Simulation summary

Within r2SCAN+SOC, BaAgInSe<sub>3</sub> (space group P2<sub>1</sub>/m) (remark: The undoped crystal's own electrons and holes change the coefficient by 10 μV/K or more up to 10¹⁸ per cm³ at 900 K, and the second set's often at heavier doping and lower temperature too. Those values hang on the gap, and on giving electrons and holes the same relaxation time. r2SCAN usually makes a gap too narrow. HSE06 gives these bands a gap of 1.30 eV) is found to have an equilibrium electron-hole pair density of the undoped crystal at 600 K of 4.5e+15 cm^-3 and an equilibrium electron-hole pair density of the undoped crystal at 900 K of 2.2e+17 cm^-3.

Within r2SCAN+SOC, Ba<sub>2</sub>TeSe<sub>3</sub> (space group Immm) (remark: The undoped crystal's own electrons and holes change the coefficient by 10 μV/K or more up to 10²¹ per cm³ at 300 K, up to 10²¹ at 600 K and up to 10²¹ at 900 K, and the second set's often at heavier doping and lower temperature too. Those values, of which some even have their sign reversed, hang on the overlap, and on giving electrons and holes the same relaxation time. r2SCAN can close a real gap. HSE06 gives these bands no gap) is found to have an equilibrium electron-hole pair density of the undoped crystal at room temperature of 1.1e+21 cm^-3, an equilibrium electron-hole pair density of the undoped crystal at 600 K of 1.1e+21 cm^-3 and an equilibrium electron-hole pair density of the undoped crystal at 900 K of 1.1e+21 cm^-3.